Computed values

monoclinic CHf<sub>2</sub>N (C2/m) by r²SCAN -> formation energy -1.66 eV/atom
monoclinic GeO<sub>6</sub>SiTi (P2), -3% uniaxial strain along [010] by PET-OMAD-S (machine-learned potential) -> volume 16.6 Å³/atom
monoclinic Co<sub>3</sub>GeSi<sub>2</sub>SnW<sub>3</sub> (Pm) by PBEsol -> volume 14.3 Å³/atom
trigonal Al<sub>2</sub>C<sub>2</sub>NbTi<sub>3</sub> (P-3m1), P-3m1 order with 0% unlike pairs by LDA -> formation energy -0.72 eV/atom